DFT results

At the r²SCAN level, an O atom (bonded to 1 In and 2 Zn; to 1 In and 3 Zn without the defect; 2.11 Å from the defect) at an O vacancy (charge +2; the missing O was bonded to 1 In, 1 Ga and 2 Zn; nearest metals In at 2.2 Å, Ga at 2.4 Å, Zn at 2.4 Å, Zn at 2.5 Å and In at 3.6 Å) in a-InGaZnO4 cooled at a rate of 270 × 10¹² K/s (remark: such values missed their lab check; a learned potential made the glass) shows a C_Q (e²qQ/h) of ¹⁷O of 5.00 MHz and a ηQ of 0.46.